Compound & Symmetry & Functional & Bulk modulus K [GPa] \\
\hline
Mg$_{2}$In & P$\bar{6}$2m & r2SCAN & 46 \\
Nb$_{3}$Ir$_{2}$Pt & P4/mmm & r2SCAN & 264 \\
Zr2SeS3 & Pmn21 & r2SCAN+rVV10 & 36 \\
BaLaON & R3m & r2SCAN & 94 \\
C5H9N2NaO6 & P-1 & r2SCAN+rVV10 & 22 \\
CoNiSn$_{2}$ & P2/m & r2SCAN & 117 \\
Lu3Cu4Ge4 & Immm & r2SCAN & 113 \\
Ni$_{2}$HfAl & P6$_{3}$/mmc & r2SCAN & 169 \\
HfRh$_{4}$Zn$_{3}$ & R$\bar{3}$m & r2SCAN & 196 \\
HoCuW$_{2}$O$_{8}$ & P2/c & r2SCAN & 102 \\
Ti$_{2}$Pd$_{2}$Cu$_{2}$InAl & P$\bar{4}$m2 & r2SCAN & 152 \\
Pd7AuTe2 & I4/mmm & r2SCAN & 136 \\
Ti$_{3}$MoNi & Cmcm & r2SCAN & 159 \\
BaSr$_{2}$TeO$_{6}$ & P2$_{1}$/c & r2SCAN & 98 \\
Sc$_{3}$NiC$_{4}$ & Immm & r2SCAN & 185 \\
ZrTiAs$_{2}$ & P6$_{3}$mc & r2SCAN & 126 \\
BaCoNiGe$_{2}$ & I$\bar{4}$m2 & r2SCAN & 60 \\
Sc$_{3}$AgGa$_{5}$ & P$\bar{6}$2m & r2SCAN & 93 \\
La2Nb2Ge2N & I4/mmm & r2SCAN & 103 \\
Ti$_{2}$AuAl & P4/mmm & r2SCAN & 138 \\
Y5Ru4In & P4/mmm & r2SCAN & 98 \\
Rh$_{2}$AgB & P$\bar{3}$m1 & r2SCAN & 156 \\
C12H10CoN8 & P-1 & r2SCAN+rVV10 & 16 \\
K2Li2CeSe4 & C2/m & r2SCAN+rVV10 & 31 \\
NpRu$_{2}$Si$_{2}$ & I4/mmm & r2SCAN & 151 \\
LaNi$_{2}$Zn$_{9}$ & I4$_{1}$/amd & r2SCAN & 103 \\
Hf4Mn3Ru & P4/mmm & r2SCAN & 145 \\
Pt$_{5}$AuSi & P4/mmm & r2SCAN & 228 \\
LaAuAl & Pnma & r2SCAN & 68 \\
Sc$_{4}$S$_{3}$ & Cmmm & r2SCAN & 93 \\
LaFe$_{2}$PN & Cmcm & r2SCAN & 132 \\
manganese(III) arsenate & P2$_{1}$/c & r2SCAN+U & 74 \\